PBEsol predicts that Ag2HgSiSSe3 [Cm] has a formation energy of -0.3 eV/atom.
PBEsol gives AuK2 [No. 191] (cell parameters taken from K2Cu) a density of states within about 0.2 eV of the Fermi level of 0.361 states/eV per atom, a mean Fermi velocity of 6.702 10⁵ m/s, an elastic constant C11 of 11.00 GPa, an elastic constant C12 of 18.95 GPa, an elastic constant C13 of 1.16 GPa and an elastic constant C33 of 22.74 GPa.
r²SCAN gives In6As5Sb [No. 156] a volume of 30 Å³/atom.
r²SCAN+rVV10 predicts that W8SiC3 [No. 166] has a volume of 13 Å³/atom.